DFT results

Within r2SCAN+rVV10, the cadmium zinc telluride CdZnTe2 in P-4m2 is found to have an energy of formation of -0.51 eV per atom.
Within r2SCAN, ScAlCO in R-3m is found to have a shear modulus of 130 GPa and a Young's modulus of 316 GPa.
Within r2SCAN, the platinum gold iridium oxide Pt2Au2IrO5 in P4/mbm is found to have a density of 12.77 g/cm³, an energy above competing phases of 405 meV/atom, a cohesive energy of 4.13 eV/atom and a states at Fermi level of 0.49 per eV per atom.
Within r2SCAN, the (201) surface plane of Fe4Co3Ni intermetallic in P4/mmm is found to have a surface energy of 2.38 J/m².